{"compound": "CaB2C6", "space_group": "Cmmm", "method": "HSE06", "calculated band-gap energy [eV]": 0.00}
{"compound": "LiMg2GaSe4 (lithium magnesium gallium selenide)", "space_group": "Pmn21, no. 31", "system": "temperature: 900, bands: hse06, carriers: holes, doping: 19", "method": "strained cells' levels (r2SCAN, without spin-orbit coupling)", "DP constant for holes [eV]": 1.9}
{"compound": "ZnSiAsP (211)", "space_group": "I212121, no. 24", "method": "r2SCAN+rVV10", "surface energy γ [J m⁻²]": 1.08}
{"compound": "scandium oxyorthosilicate", "space_group": "P21/c, no. 14", "method": "HSE06", "calculated minimum direct band gap [eV]": 6.22}
{"compound": "Mn3CoSi (manganese cobalt silicide)", "space_group": "P213, no. 198", "method": "r²SCAN", "remark": "the magnetic order is undecided", "largest site-resolved magnetic moment [μ_B]": 3.56, "μ_0M [T]": 0.64, "magnitude of the spin polarisation P at the Fermi energy [%]": 27, "energy by which FM order is favored over the best competing order [meV per magnetic atom]": -60}
{"compound": "FeSi-type RuGe", "method": "HSE06", "minimum direct CB1–CB2 splitting near the CBM (HSE06, up to 5 eV) [eV]": 0.07}
{"compound": "La3CSb (30-31)", "space_group": "P63/mmc, no. 194", "method": "r²SCAN", "surface energy γ [J m⁻²]": 0.75}
{"compound": "TiCo4Al3", "space_group": "R-3m", "system": "(11-20) surface", "method": "r²SCAN", "surface energy γ [J m⁻²]": 2.36}